Computed values

## Zn₅S₄Te (space group I4̄m2)
PET-OMat-S (machine-learned potential) results
elastic stiffness c44: 37.96 GPa
Hill-averaged Poisson ratio: 0.296
aggregate compressional wave velocity VP: 4.772 km s⁻¹
polycrystalline shear wave velocity: 2.567 km s⁻¹
Debye temperature derived from elastic moduli: 304.9 K

## In₂Al₂NAs₃ (space group Pm)
WC results
atomic volume: 21.5 Å³ per atom

## TiWCo₄ (space group F4̄3m)
DFT (PBE) results
cell parameter a: 6.620 Å
crystal density: 10.70 g/cc
average nearest-neighbor distance: 2.472 Å

## Sn5SbAs6 (space group Cm), -1% biaxial strain in the (100) plane
PET-OMAD-S (machine-learned potential) results
atomic volume: 24.3 Å³ per atom

## ZrTaMo₂Si₄ (space group Pmm2)
DFT (PBE) results
atomic volume: 16.0 Å³ per atom

## InGa (space group Pm3̄m)
RPBE results
atomic volume: 25.0 Å³ per atom

## FeCo₃ (space group Pmmm)
DFT-LDA results
DOS within ~0.2 eV of EF: 0.946 states/eV per atom
average Fermi velocity: 3.283 10⁵ m/s
spin polarisation in the vicinity of the Fermi level: -66.33 %
maximum atom-resolved spin moment: 2.581 μ_B

## berndtite (tin disulfide) (space group P3̄m1), +1% biaxial strain in the (0001) plane
PBE+D3(BJ) results
E(ε) − E(0): 1.868 meV/atom
⟨σ∥⟩ (tension positive): 1.398 GPa